Within PBEsol, Reuss's bound at 300 K, MnZr$_{6}$I$_{12}$ (R$\bar{3}$, #148) is found to have a Reuss-averaged bulk modulus at room temperature (PBEsol) of 14.5 GPa.
LuB4 (P4/mbm) was studied in PBEsol, Reuss's bound at 300 K, where its Reuss-averaged bulk modulus at room temperature (PBEsol) equals 178.7 GPa.
Within PBEsol, Reuss's bound at 300 K, ErCuP$_{2}$ (Pnma, #62) is found to have a Reuss-averaged bulk modulus at room temperature (PBEsol) of 108 GPa.
Within PBEsol, Reuss's bound at 300 K, NbSb$_{2}$ (C2/m, #12) is found to have a Reuss-averaged bulk modulus at room temperature (PBEsol) of 103 GPa.
Within PBEsol, Reuss's bound at 300 K, KBa$_{2}$BiO (P4/mmm, #123) is found to have a Reuss-averaged bulk modulus at room temperature (PBEsol) of 35 GPa.
Within PBEsol, Reuss's bound at 300 K, Zr$_{5}$AlPb$_{3}$ (P6$_{3}$/mcm, #193) is found to have a Reuss-averaged bulk modulus at room temperature (PBEsol) of 104.8 GPa.
Dy$_{2}$AuAl$_{6}$Si$_{4}$ (R$\bar{3}$m, #166) was studied in PBEsol, Reuss's bound at 300 K, where its Reuss-averaged bulk modulus at room temperature (PBEsol) equals 87.1 GPa.
Within PBEsol, Reuss's bound at 300 K, CaCuSb (P$\bar{6}$2m, #189) is found to have a Reuss-averaged bulk modulus at room temperature (PBEsol) of 58 GPa.
Within PBEsol, Reuss's bound at 300 K, PmErIn$_{2}$ (Fm$\bar{3}$m, #225) is found to have a Reuss-averaged bulk modulus at room temperature (PBEsol) of 60 GPa.
Within PBEsol, Reuss's bound at 300 K, Yb$_{2}$AlGe$_{2}$ (P4/mbm, #127) is found to have a Reuss-averaged bulk modulus at room temperature (PBEsol) of 67.2 GPa.
B2 AgZn was studied in PBEsol, Reuss's bound at 300 K, where its Reuss-averaged bulk modulus at room temperature (PBEsol) equals 104 GPa.
Li$_{4}$SrP$_{2}$ (R$\bar{3}$m, #166) was studied in PBEsol, Reuss's bound at 300 K, where its Reuss-averaged bulk modulus at room temperature (PBEsol) equals 40.9 GPa.
Within PBEsol, Reuss's bound at 300 K, LuNiCd5 (Cmcm) is found to have a Reuss-averaged bulk modulus at room temperature (PBEsol) of 69.8 GPa.
Yb$_{2}$TlGe$_{2}$ (P4/mbm, #127) was studied in PBEsol, Reuss's bound at 300 K, where its Reuss-averaged bulk modulus at room temperature (PBEsol) equals 49 GPa.
Within PBEsol, Reuss's bound at 300 K, spinel CuZr$_{2}$S$_{4}$ is found to have a Reuss-averaged bulk modulus at room temperature (PBEsol) of 97.3 GPa.
Within PBEsol, Reuss's bound at 300 K, Pd3Pb2Se2 (R-3m) is found to have a Reuss-averaged bulk modulus at room temperature (PBEsol) of 63 GPa.